{"compound": "reduced-density amorphous InGaZnO4 (ρ = 4.75 g cm⁻³)", "system": "In atom (bonded to 6 O; 3.88 Å from the defect) at an O vacancy (charge +2; the missing O was bonded to 3 In; nearest metals In at 2.2 Å, In at 2.3 Å, In at 2.6 Å, Ga at 3.3 Å and Zn at 3.7 Å)", "method": "LAK on r2SCAN geometries", "remark": "such values missed their lab check, which had only other elements; a learned potential made the glass; includes a lasting rearrangement of the glass", "indium-115 quadrupolar coupling C_Q [MHz]": -225}